Calculated properties

YAg₅ (C2/m)
functional: DFT-r2SCAN
average distance from the Y site to its 12 nearest neighbors: 3.055 Å

CoAuSn₂ (P3̄m1)
functional: WC
density of states within about 0.2 eV of the Fermi energy: 0.569 states/eV per atom
avg. Fermi velocity vF: 6.171 10⁵ m/s